Computed values

Formula & Case & Theory & Remark & Result \\
\hline
one Sc-for-Al substitution 5.4 Å deep in Al$_3$Ti(110) with Al termination & - & r2SCAN+rVV10 on rescaled rev-vdW-DF2 geometries & the same calculation in rev-vdW-DF2 missed its lab check on pure metals & formation energy of substitutional Sc on the Al site (referenced to the elemental solids) 1.17 eV \\
Ir in place of one Al atom in the top plane of the Al/Ir-terminated IrAl(110) surface & - & BEEF-vdW on rescaled rev-vdW-DF2 geometries & the same calculation in rev-vdW-DF2 missed its lab check on pure metals & formation energy of substitutional Ir on the Al site (referenced to the elemental solids) 2.84 eV; solute segregation energy (zero at the corresponding site 4.4 Å deep, negative where this site is more stable) -1.08 eV \\
F in place of one Al atom in the top plane of the Al-terminated NiAl(100) surface & - & r2SCAN+rVV10 on rescaled rev-vdW-DF2 geometries & the same calculation in rev-vdW-DF2 missed its lab check on pure metals; the clean slab may be magnetic; metastable, as the impurity lies over 1 eV lower away from the site & F_Al defect formation energy with chemical potentials fixed by gas-phase HF minus ½ H$_2$ for F and the elemental solid for Al 1.87 eV \\
one hydrogen atom incorporated on the titanium sublattice of TiSi at 0.4 Å below the Si/Ti-terminated (210) face & axes b < c < a, H sits at the side of the vacancy, whose formation is included & rev-vdW-DF2 & this method missed its lab check on pure metals & E$_{subst}$(H_Ti) relative to ½ H$_2$(g) and Ti(s) 1.96 eV; solute segregation energy (zero at the corresponding site 5.1 Å deep, negative where this site is more stable) -1.23 eV \\
Ga atom occupying an Mo site in amorphous MoN & average over sites & RPBE on r2SCAN geometries & not checked against measurements; a learned potential made the glass & E$_f$ of the substitutional defect relative to bulk Ga and bulk Mo 1.44 eV \\
Ti atom occupying an Zr site in amorphous Cu$_{50}$Zr$_{50}$ & average over sites & PBEsol on r2SCAN geometries & not checked against measurements; a learned potential made the glass; only 1 site gave a value & E$_f$ of the substitutional defect relative to bulk Ti and bulk Zr 0.24 eV \\
Si-terminated TaSi$_2$(10$\bar{1}$2) with one Ta atom 3.3 Å below the surface replaced by Rh & - & r2SCAN+rVV10 on rescaled rev-vdW-DF2 geometries & the same calculation in rev-vdW-DF2 missed its lab check on pure metals & formation energy of substitutional Rh on the Ta site (referenced to the elemental solids) 0.61 eV; solute segregation energy (zero at the corresponding site 4.2 Å deep, negative where this site is more stable) -0.42 eV \\
one H dopant at a first-layer Al lattice site of the Al(111) slab & H in a side position in the vacancy, including vacancy formation & RPBE on rescaled rev-vdW-DF2 geometries & the same calculation in rev-vdW-DF2 missed its lab check on pure metals & E$_{subst}$(H_Al) relative to ½ H$_2$(g) and Al(s) 0.58 eV; solute segregation energy (zero at the corresponding site 4.7 Å deep, negative where this site is more stable) -0.51 eV \\
I in place of one Si atom 5.1 Å below the Si/Ti-terminated Ti5Si3(0001) surface & - & BEEF-vdW on rescaled rev-vdW-DF2 geometries & the same calculation in rev-vdW-DF2 missed its lab check on pure metals; run without spin, though it may be magnetic & I_Si defect formation energy with chemical potentials fixed by gas-phase HI minus ½ H$_2$ for I and the elemental solid for Si 2.71 eV \\
Si-terminated NiSi$_2$(111) with one Ni atom 0.7 Å below the surface replaced by Pd & - & BEEF-vdW on rescaled rev-vdW-DF2 geometries & the same calculation in rev-vdW-DF2 missed its lab check on pure metals & E$_f$(Pd_Ni) vs. solid Pd and FM bulk Ni 0.55 eV; solute segregation energy (zero at the corresponding site 3.8 Å deep, negative where this site is more stable) -0.24 eV \\
one Nb-for-Si substitution 4.1 Å deep in NbSi$_2$(10$\bar{1}$2) with Si termination & - & BEEF-vdW on rescaled rev-vdW-DF2 geometries & the same calculation in rev-vdW-DF2 missed its lab check on pure metals & formation energy of substitutional Nb on the Si site (referenced to the elemental solids) 1.86 eV \\
W in place of one N atom in the top plane of the TiN(100) surface & W relaxes off the site & r2SCAN+rVV10 on rescaled rev-vdW-DF2 geometries & the same calculation in rev-vdW-DF2 missed its lab check on pure metals & substitutional formation energy of W on the N site relative to bulk W and NH$_3$(g) − 3/2 H$_2$ 6.10 eV; solute segregation energy (zero at the corresponding site 4.3 Å deep, negative where this site is more stable) -5.46 eV \\